VAu<sub>15</sub>Cu<sub>16</sub> in I4/mmm
functional: DFT-PBEsol
near-Fermi-level density of states (DOS, window half-width ≈ 0.4 eV): 0.371 states/eV per atom
electron spin polarization in an energy window around E<sub>F</sub>: 10.37 %
highest spin moment of any atom: 2.017 μB

PtNi3Si2 in P4mm, Ge substituting for Si (next to 5 Ni and 4 Pt), 1 in 8
functional: r2SCAN+SOC
near-Fermi-level density of states (DOS, window half-width ≈ 0.4 eV): 0.240 states/eV per atom

CaSn2 in R-3m, In substituting for Sn (6-fold site), 6.25% In
functional: HSE03
near-Fermi-level density of states (DOS, window half-width ≈ 0.4 eV): 0.111 states/eV per atom

Ca<sub>2</sub>Au<sub>3</sub>InAl<sub>4</sub> in P-4m2, neutral Au vacancy defect (4-fold site), 30-atom cell
functional: r2SCAN+SOC
near-Fermi-level density of states (DOS, window half-width ≈ 0.4 eV): 0.408 states/eV per atom